Calculated properties

When As3Pd5 [Amm2, orthorhombic] (compare: mixture) is calculated with BEEF-vdW against the same mixture relaxed again, the energy in BEEF-vdW above the mixture of its competing phases is 27 meV per atom.

We ran BEEF-vdW against the same mixture relaxed again on C2Sc5 [C2/m, monoclinic] (compare: mixture) and found that its energy in BEEF-vdW above the mixture of its competing phases is 10 meV per atom.